Within DFT (r2SCAN), Ti<sub>6</sub>CuC<sub>4</sub> (space group Cmcm) is found to have an average volume of titanium atoms by Bader partitioning of 9.3 Å^3, an average volume of copper atoms by Bader partitioning of 20.5 Å^3 and an average volume of carbon atoms by Bader partitioning of 13.1 Å^3.
La<sub>4</sub>Ti<sub>5</sub>Te<sub>3</sub>O<sub>24</sub> (space group P1) was studied in hybrid DFT (HSE06), where its theoretical direct band gap equals 3.32 eV, its theoretical E<sub>g</sub>^SOC equals 3.26 eV and its theoretical spin-orbit-corrected direct band-gap energy equals 3.32 eV.